Calculated properties

* hexagonal La2O3 in P-3m1, Si on La's site next to Zr on La's site, charge +1, spin 1/2, about Cs symmetry, nucleus: La with 7 O at 2.40 to 2.66 Å, 4.01 Å from the atom with the most spin, mean of 2 alike: DFT-HSE06 (remark: hardly checked against measurements for such a metal; this charge is never the stable one; the isotropic part lacks core polarization) principal ¹³⁹La hyperfine coupling of smallest magnitude 19.1 MHz, intermediate-magnitude principal value of the ¹³⁹La hyperfine tensor 19.6 MHz, principal ¹³⁹La hyperfine coupling of largest magnitude 22.0 MHz